compound	system	functional	remark	ferroelectric switching barrier [meV per formula unit]
polar orthorhombic (Pca21) HfO2 with Lu on 6.25% of the cation sites and compensating vacancies on 1.56% of the O sites	(001) film at 0% biaxial strain, one quasi-random Hf30Lu2O63 cell, uniform polarization reversal with oxygen crossing the cation planes, through Pbcm	HSE06 on r2SCAN+rVV10 geometries	not checked against measurements	199.1
barium-doped ZrO2 in the polar Pca2_1 phase, Ba on 6.25% of cation sites with compensating V_O on 3.12% of O sites	(001) film at 0% biaxial strain, one quasi-random Zr30Ba2O62 cell, lowest unconstrained path found for polarization reversal in 32 formula units	r2SCAN+rVV10	not checked against measurements	23.0